First-principles data

crystal; symmetry; case; functional; remark; result
boundary diffusion of Pd in fcc Ir along the Σ11 (113)[1-10] symmetric tilt boundary; -; -; PBEsol; the same calculation in r2SCAN missed its lab check; segregation energy relative to the most stable site in bulk Ir (negative = favourable) -0.22 eV
hydroxylated α-cristobalite SiO2(101) (single silanols, 4.9 OH/nm²); -; "band of the skeletal bend at CH bonded to two C and Ru (mixed with the antisymmetric Ru-C stretch of CH bonded to two C and Ru; the higher in wavenumber of 2 such; one mode per cell) at the reacting site after the step Ru(chd)(CO)3 → Ru(chd)(CO)2* + CO (chd = 1,3-cyclohexadiene), computational cell 1.6 nm² in area"; PBEsol; "such values missed their lab check in r2SCAN+rVV10; the product may have lower forms"; harmonic frequency 621 cm⁻¹
wurtzite GaN; P63mc; Mn on Ga's site next to S on N's site, charge +1, spin 2, about Cs symmetry, nucleus: Ga with 4 N at 1.94 to 1.96 Å, 3.29 Å from the atom with the most spin, mean of 2 alike; PBEsol on HSE06 geometries; the isotropic part lacks core polarization; "isotropic hf interaction constant a of ⁶⁹Ga 23.0 MHz; anisotropic part (A∥ − a_iso)/2 of the ⁶⁹Ga hyperfine interaction 1.17 MHz"
(111) face of bare silver; -; ordered monolayer of the alcohol C10H5F17O (R-OH → RO* + ½ H2, R = 1H,1H,2H,2H-perfluorodecyl), grafting density 2.32 molecules/nm², 1 per simulation cell; optB88-vdW on rev-vdW-DF2 geometries; "not checked against measurements; noisy by about 0.05 eV"; work function of the surface without the monolayer 4.78 eV
H-terminated Si(110) (one H per top Si atom) with 3.2 HCl per nm² adsorbed; -; removal of one surface atom as SiCl2(g), periodic surface cell, 1.25 nm² in area; RPBE//r2SCAN+rVV10; "not checked against measurements; a rebuilt layer, which a real surface needn't reach; an upper bound"; lowest removal energy found among the sites, with any ligands supplied by the surface 1.16 eV
hydroxylated hexagonal La2O3(0001) surface at a coverage of 10.0 OH nm⁻²; -; "surface O atom (bonded to H and La, and to Ta of the adsorbate; donating an H bond to O; 0.3 Å above the adsorbate-free surface's top heavy atom) beside the adsorbed product of the step O-Ta(NMe2)4* + H2O → O-Ta(NMe2)3(OH)* + HNMe2 (earlier: Ta(NMe2)5 binds at O-H and loses NMe2 as HNMe2), surface coverage 0.83 nm⁻²"; r2SCAN on r2SCAN+rVV10 geometries; "one of several forms of this termination; the surface is metastable, as it has a lower form; the product may have lower forms"; ground-state Bader charge of O -1.33 e
pristine InP(110) surface; -; etch step Cl2(g) → Cl (on 1 In and 1 P) + Cl (on 1 In), with the surface's In-P parted (Cl2 breaking its Cl-Cl bond), periodic surface cell, 1.47 nm² in area; transition-state theory on r2SCAN+rVV10; not checked against measurements; "log10 of the surface reaction rate constant in s⁻¹ at 25 °C, from the adsorbed state 11.5; log10 of the surface reaction rate constant in s⁻¹ at 250 °C, from the adsorbed state 11.9; log10 of the surface reaction rate constant in s⁻¹ at 600 °C, from the adsorbed state 12.2"
Ge(111), with one H on each top Ge atom; -; etch step (*Ge)GeH3 → *GeH + GeH2(g) (GeH2 leaving), 1.25 nm² cell; r2SCAN+rVV10; this method missed its lab check on desorption; ΔE_r (final state: separated products) 2.42 eV
interstitial H near the interface of orthorhombic HfO2(100) on amorphous SiO2; -; 3.5 Å into the orthorhombic HfO2 from interface 1, bonded to 1 O at charge +1, bonded to 3 Hf at charge -1, Fermi level at the VBM of orthorhombic HfO2, against H2 molecules; HISS; "one site in one model; not checked against measurements"; "formation energy (q = +1) -3.31 eV; formation energy (q = -1) 6.01 eV"
substitutional carbon defect (C_Si) near the SiO2-on-SiC interface (4H polytype, (1-100) plane); -; 4-fold C-coordinated site in 4H-SiC, 5.6 Å away from interface 2; HSE06; "one site in one model; shallow levels aren't counted"; energetically favored charge state across the whole 4H-SiC bandgap 0.00 e
surface reaction HCOOH_ads → HCOO_ads + H_ads on Mo(110) with 4.5 × 10¹⁴ cm⁻² of preadsorbed N(CH3)2; -; slab area 1.12 × 10⁻¹⁴ cm² per cell; r2SCAN+rVV10//rev-vdW-DF2; "the same calculation in rev-vdW-DF2 missed its lab check on clean surfaces' barriers; the barrier may be too high, as the path starts above the reactants' lowest state; the layer rearranges into a higher form than its reference, and a lower one may exist"; difference in gas-referenced transition-state energy between the covered and clean surfaces (covered − clean) 0.64 eV
zinc-blende GaP; F-43m; zinc-cadmium pair (Zn_Ga–Cd_Ga), ground-state structure at each charge state q; r2SCAN; not checked against measurements; "V_rel (q = 0) 7.5 Å³; minimum dE_f/dε over defect orientations for biaxial tensile strain in the (001) plane, charge state 0 -73 meV/%; max. slope of formation energy vs. (001) biaxial tensile strain across orientational variants of the defect, charge 0 4 meV/%; strain derivative of the defect formation energy for uniaxial stress along [110] (tensile strain positive), charge state 0, minimum over defect orientations -66 meV/%; dE_f/dε for uniaxial stress ∥ [110] (ε > 0 in tension, q = 0, max. over orientations) 70 meV/%"
the gas-phase dissociation LaCl2(OtBu)⁻ → LaCl2 + OtBu⁻; -; -; ωB97M-V//ωB97X-D3(BJ); not checked against measurements; fragmentation energy at 0 K 4.32 eV
gaseous Zr(OMe)4(OMe2); -; name: (dimethyl ether)tetramethoxozirconium; binary-encounter-Bethe (BEB) theory on Hartree-Fock orbitals with an ωB97M-V threshold; not checked against measurements; "total cross section for ionization by electron impact at 70 eV 28.3 Å²; total cross section for ionization by electron impact at 100 eV 28.4 Å²; total cross section for ionization by electron impact at 200 eV 23.5 Å²; total cross section for ionization by electron impact at 500 eV 14.3 Å²; total cross section for ionization by electron impact at 1000 eV 8.75 Å²"
cubic ordered Mg0.25Zn0.75Se; P-43m; substitutional titanium impurity at the zinc site, alloy with an ordered atomic arrangement; HSE06; this method missed its lab check on levels; "E_ZPL (hole capture, initial charge 0) 1.59 eV; Franck–Condon shift for hole capture at charge 0 0.35 eV; mean energy of the phonons coupled to hole capture by a centre of charge 0 27 meV; lower limit on the Huang–Rhys factor for hole capture by a center of charge 0 13.2; classical activation energy for non-radiative capture of a hole by the defect with charge 0 1.10 eV; vertical emission energy for radiative hole capture by the 0 state 1.24 eV"
AlSb; F-43m; recoiling Al atom, bonded to 4 Sb, 144-atom cell at 0 K, kicked along [1 1 0.17], 28° from pointing at a bonded neighbour, on a line that passes 0.5 Å from the Al atom 4.3 Å ahead, one trajectory after a recoil of 17.2 eV; r2SCAN molecular dynamics; -; "number of surviving Al vacancies 1; number of surviving Sb vacancies 0.00; number of displaced atoms remaining (interstitial, off-site or antisite) 1; number of replacement atoms (excluding antisites) 0.00; distance between the initial and final positions of the primary knock-on atom (PKA) 6.6 Å"
diffusion of F on interstitial sites along the (110) twin boundary in NiSi of MnP type; -; -; r2SCAN; "not checked against measurements; a path might leave an antisite behind; some host atoms leave their sites in the lowest form"; "ΔE_m ([001]) 1.16 eV; ΔE_m ([1-10]) 1.16 eV; lowest-direction migration energy relative to bulk 0.48 eV; migration barrier in the easiest direction minus the bulk's, plus the segregation energy -0.38 eV"
2D SnSiTe2 (SnS prototype), top Si+Te, bottom Sn+Te; -; clamped-lattice coherent switching, path coordinate s taken over all atoms; r2SCAN+rVV10; not checked against measurements; "polar displacement of the metal atoms along the armchair direction at s = 0.88 Å -0.24 Å; polar displacement of the metal atoms along the armchair direction at s = 1.04 Å -0.35 Å; polar displacement of the metal atoms along the armchair direction at s = 1.16 Å -0.41 Å"
aqueous wet-etch step in which two HF together break the Si-N bond of the SiCN model Si(CH3)(NH2)2-NHSiH3; -; with 3 extra water molecules treated explicitly, 1 mol L⁻¹ preassembled etchant, via an associative pathway; r2SCAN-D4/SMD//B3LYP-D4; this method missed its lab check; "G_rel of the 4th intermediate (adduct, 25 °C, separated reactants as reference) -63.4 kJ mol⁻¹; ΔG(TS5) vs. separated reactants (H transfer, 25 °C) -55.7 kJ mol⁻¹; relative Gibbs energy of intermediate 5 (adduct, 25 °C, separated reactants = 0) -50.4 kJ mol⁻¹; TS6 Gibbs energy vs. free reactants (Si-N bond rupture, 25 °C) -46.4 kJ mol⁻¹; relative Gibbs energy of the post-reaction complex (25 °C, separated reactants as zero) -112.6 kJ mol⁻¹"
a free-standing (001) film of 6 cation layers cut from tetragonal (P42/nmc) HfO2; -; indexed on a 3.6 × 3.6 × 5.2 Å cell, with 4 H2O taken up on each face per 25 Å² cell; r2SCAN+rVV10; "not checked against measurements; it may have no barrier to the lower form; only metastable"; "average bond distance in metal layer 1 counting inward from the surface (mean of top and bottom) 2.148 Å; average bond distance in metal layer 2 counting inward from the surface (mean of top and bottom) 2.144 Å; average bond distance in metal layer 3 counting inward from the surface (mean of top and bottom) 2.144 Å"
gas-phase conversion of Sc(N(CH3)2)3 to Sc(N(CH3)2)2(SiH3) by Si2H6 with elimination of SiH3N(CH3)2; -; -; transition-state theory with Eckart tunneling on ωB97M-V//ωB97X-D3(BJ); "not checked against measurements; overstated, as the saddle lies below the reactants"; "log10 of the ratio of reaction rate to collision rate at 100 °C in the high-pressure limit -5.1; log10 of the ratio of reaction rate to collision rate at 200 °C in the high-pressure limit -5.3; log10 of the ratio of reaction rate to collision rate at 300 °C in the high-pressure limit -5.5; log10 of the ratio of reaction rate to collision rate at 400 °C in the high-pressure limit -5.5"
the reaction Ni(acac)2* → Ni(CH3C(O)CC(CH3)O)(acac)* + H* on Al/Ni-terminated NiAl(110) precovered with 11.0 H per nm²; -; 1.64 nm² cell, acac: acetylacetonate; harmonic transition-state theory on rev-vdW-DF2; "this method missed its lab check on clean surfaces' barriers; may be too fast, as any rise to the separated fragments isn't counted"; "log10 of the forward rate coefficient in s⁻¹ at 200 °C -10.5; log10 of the forward rate coefficient in s⁻¹ at 300 °C -6.6; log10 of the forward rate coefficient in s⁻¹ at 400 °C -3.8; decadic logarithm of the reactive sticking coefficient at 300 °C in the absence of blocking by the layer -10.5"
adsorbed Sn monomer on ML 1T-ZrS2; -; -; r2SCAN+rVV10; may depend on the cell and k-mesh; "shortest interatomic distance to S at the equilibrium adsorption site (lowest in energy) 2.60 Å; adatom z coordinate at its ground-state site, with the clean surface's topmost atom at z = 0 1.57 Å; q_Bader at the most stable adsorption site 1.10 e; unsigned Hirshfeld spin moment of the adatom in its ground-state adsorption site 0.01 μB"
Ru; P63/mmc; Mg-O pair (Mg on Ru's site and interstitial O), 96-site supercell, 1.79 Å apart, sharing no host neighbours, O beside 3 Ru; RPBE on rescaled r2SCAN geometries; not checked against measurements; binding energy (positive for attraction) 1.017 eV